Computed values

Compound, Space group, Method, Remark, Result
SrCaAl2Si2, P-3m1, r2SCAN, -, absorption cross section per unit volume of a small sphere in water from 400 to 700 nm 11 μm²/μm³; absorption cross section per unit volume of a small sphere in water from 700 to 1350 nm 13 μm²/μm³
Cu3CdTi4O12, Im-3, r2SCAN, -, spacing between the uppermost valence band and the next one of like spin 0.00 eV
Y5NiPb3, P63/mcm, r2SCAN, -, ρ × λ (worst axis) 40.6 ×10⁻¹⁶ Ω m²
Y2FeCu, Amm2, r2SCAN, -, computed band-gap energy 0.00 eV
Hf6RuAl2, P-62m, r2SCAN, -, cell volume per atom 19.9 Å^3/atom
La2NbN3, C2/c, r2SCAN, -, ρ × λ (worst axis) 150 ×10⁻¹⁶ Ω m²
Sc5PSe4, I4/m, r2SCAN, -, bulk modulus K 84 GPa
Na4WO2N2, P-1, r2SCAN, -, cohesive energy including spin-orbit coupling 4.32 eV atom⁻¹
NaSmP2S6, P2_1/c, r²SCAN shifted to the HSE06 gap, 4f levels left out, threshold energy for direct absorption of 1 per micrometer 3.91 eV; computed onset energy in excess of the band gap Eg 0.12 eV; threshold energy for direct absorption of 10 per micrometer 4.09 eV; optical absorption coefficient for vertical transitions at a wavelength of 589 nm 0.00 per μm; limiting efficiency of a 0.5-micrometre-thick solar cell based on the direct absorption spectrum 0.1 %
Ba2CaWN4, Pbca, r²SCAN + spin-orbit coupling, -, spin splitting of the valence band 0.00 meV; valence-band spin-splitting strength αv 0.00 eV Å; conduction-electron spin splitting 0.00 meV; conduction band spin splitting parameter αc 0.00 eV Å
KTlPtF6, P-31c, r2SCAN, -, E_form -2.08 eV atom⁻¹
LaYRuPd, F-43m, r2SCAN, -, interband ε2 at 3 eV 12; interband ε2 at 5 eV 7.8
VCoGa, P63/mmc, r2SCAN, -, shortest Co–Ga bond length 2.39 angstrom; NN V–V separation 2.46 angstrom
BaAsO3, P1, r2SCAN, -, electron effective mass for density of states calculations 1.6 m_0; effective DOS Nc (T = 300 K) 4.9e+19 cm⁻³; energy separation to the next conduction band 1.11 eV; mh 4.3 m_0; hole DOS mass mdh 12 m_0; effective density of states in the valence band at 300 K 9.9e+20 cm⁻³
PaPu2O8, P1, HSE06, -, computed minimum vertical gap between the valence and conduction bands 2.37 eV
SrY3Zn4, P4/mmm, r2SCAN, -, electron occupation of the 4d subshell per yttrium atom 2.6; centroid of the occupied Y 4d PDOS (EF = 0) -1.68 eV; electron occupation of the 3d subshell per zinc atom 10; centroid of the occupied Zn 3d PDOS (EF = 0) -7.21 eV
C7H13Cl3HgN2, Cc, r²SCAN+rVV10, -, C44 4.5 GPa; C55 4.8 GPa; C66 3.5 GPa; C15 -2.5 GPa; C25 -0.5 GPa; C35 0.3 GPa
FeTi3Te6, R-3, r2SCAN, -, density of states at the Fermi energy 0.37 per eV per atom
ScZr3C4, P2/c, r2SCAN, -, shortest Zr–C bond length 2.33 angstrom; shortest Sc–C bond length 2.36 angstrom
MgTiNb, P4/nmm, r2SCAN, -, "L* value 80; redness (a*) 11; CIE b* 3; CIE 1976 a,b chroma 11"
VMoNi, P4/nmm, r2SCAN, "metallic, and in good metals electrons carry most of the heat", B/G ratio 2.42; longitudinal speed of sound 6.51 km s⁻¹; shear sound velocity 3.36 km s⁻¹; Debye velocity 3.76 km s⁻¹; Debye temperature TD 475 K; minimum lattice thermal conductivity κ_min 1.3 W m⁻¹ K⁻¹
Na3PuO4, Cmmm, HSE06, -, computed minimum vertical gap between the valence and conduction bands 3.17 eV
NiCu5Zn6, Cmmm, r2SCAN, -, "L* value 87; redness (a*) -7; CIE b* 29; CIE 1976 a,b chroma 30"
SrCa2Pd6PtB2, R-3m, r2SCAN, -, C11 195 GPa; C12 82.2 GPa; C13 65.9 GPa; C33 223 GPa; C44 34.7 GPa; C14 5.7 GPa